Simulation summary

crystal, symmetry, case, theory, remark, result
cubic AlSb, F-43m, Co interstitial defect (Co_i), HSE, a lower state may be missing; a further charge may be stable; this method missed its lab check, highest thermodynamically stable charge state 1 e; minimum stable charge q_min 0.00 e
cubic AlAs, -, I at the As position (I_As), r2SCAN with HSE06 band edges, a further charge may be stable, highest thermodynamically stable charge state 2 e; minimum stable charge q_min 0.00 e
3C-SiC, F-43m, interstitial Pt, r2SCAN with HSE06 band edges, a lower state may be missing; a further charge may be stable, highest thermodynamically stable charge state 2 e; minimum stable charge q_min 0.00 e
cubic ordered InAs0.25P0.75, P-43m, "Ru interstitial defect (Ru_i), an ordered alloy", HSE, a lower state may be missing; a charge may not be stable; this method missed its lab check, highest thermodynamically stable charge state 2 e